Crystal, Symmetry, Case, Theory, Remark, γ_surf [J m-2]
(101) In2ZnLa3 surface, No. 123, 10.8 Å thick, DFT (PBEsol), -, 1.09
(110) Ir8Hf surface, No. 139, 11.6 Å thick, DFT (PBEsol), -, 3.16
(010) PtSnO4 surface, No. 65, 6.6 Å thick, optB88-vdW, doubtful: it includes the strain energy of another functional's geometry, 1.09
(101) Ti6C2N surface, No. 136, 8.7 Å thick, MS-PBEl, doubtful: it includes the strain energy of another functional's geometry, 2.91
(010) Zn2HgTe3 surface, No. 44, 6.6 Å thick, hybrid DFT (HSE06), -, 0.28
CdInSbS, R3m, "(11-20) surface, 4.4 Å film", DFT-LDA, doubtful: it includes the strain energy of another functional's geometry, 0.36
(001) BiAuBaSe3 surface, No. 11, 9.1 Å thick, DFT (PBEsol), -, 0.32
FePt5, P4/mmm, "(101) surface, 8.0 Å film", DFT (PBEsol), -, 2.20
(001) Zn2AgPd8 surface, No. 71, 11.9 Å thick, DFT (r2SCAN), -, 1.63
La5GaSe4, I4/m, "(100) surface, 4.8 Å film", hybrid DFT (HSE06), doubtful: it includes the strain energy of another functional's geometry, 0.86
Zr4Ru, I4/m, "(110) surface, 11.0 Å film", optB88-vdW, doubtful: it includes the strain energy of another functional's geometry, 1.67
(100) ZnO surface, No. 62, 19.8 Å thick, MACE-MPA-0 (machine-learned potential), -, 0.65